## In2GaSe2S, two-dimensional crystal, uniaxial strain of +1.5% parallel to the shortest primitive vector, no Poisson relaxation
HSE06@PBE results
calculated smallest direct gap: 2.385 eV

## hexagonal yttrium orthoaluminate (P63/mmc, no. 194), under biaxial strain of +4.5% in the (11-20) plane
PBE0@PBE results
calculated smallest direct gap: 5.932 eV